Computed values

At the r2SCAN level, tetragonal Sc3Ag2Ga in P4/mmm shows an electronic density of states at the Fermi level N(EF) of 0.61 per eV per atom. At the r2SCAN level, trigonal SrSc2S3 in P-3m1 shows a formation energy from the elements of -2.2 eV atom⁻¹. According to r2SCAN+rVV10, monoclinic K3TlCl6 in P21/c has an elastic constant C11 of 22.0 GPa, an elastic constant C12 of 17.7 GPa, an elastic constant C13 of 11.4 GPa, an elastic constant C22 of 38.1 GPa, an elastic constant C23 of 12.9 GPa and an elastic constant C33 of 33.1 GPa. According to r2SCAN, tetragonal TaNi12Sn3 in P4/mmm has a L* (CIELAB colour) of 81, an a* (CIELAB colour) of 3, a CIELAB b* (+ yellow, − blue) of 7 and a C*ab of 7.